- RbBrF₆ (R3̄m): HSE06 hybrid DFT calculated energy band gap 5.36 eV
- La₃Zn₂Al(110) surface (P4/mmm), slab thickness = 10.4 Å: HISS+SOC calculated energy band gap 0.00 eV
- ceria (CeO₂): HISS calculated energy band gap 4.28 eV [observed: band gap = 3.2 eV (approximate value)]
- CmPd₃, (111)-oriented film, thickness ≈ 7 Å, Pb substituted for the outermost Cm: GGA-PBEsol calculated energy band gap 0.00 eV
- Nb₂CoNi₃(101̄0) surface (P6₃/mmc), slab thickness = 4.1 Å: HSE06 hybrid DFT calculated energy band gap 0.00 eV
- PbCd2Se3 (C2/c): TM (remark: doubtful: the gap is so narrow that the bands may be crossed or inverted) calculated energy band gap 0.13 eV
- VIr5 (Cmmm), (010) surface, 11.4 Å film: HSE06 hybrid DFT calculated energy band gap 0.00 eV
- CeSiO4 (I41/amd): HSEsol calculated energy band gap 3.29 eV
- Rh₃Sn(101̄0) surface (P6₃/mmc), slab thickness = 4.8 Å: HSE06 hybrid DFT calculated energy band gap 0.00 eV
- Hf₅Ru₄Zn(110) surface (P4/mmm), slab thickness = 9.1 Å: HSE06 hybrid DFT calculated energy band gap 0.00 eV
- MgVN₂ (R3̄m): r2SCAN+D3(BJ)-ATM calculated energy band gap 0.00 eV
- BaFeP(100) surface (P4/nmm), slab thickness = 5.7 Å: r2SCAN+SOC calculated energy band gap 0.00 eV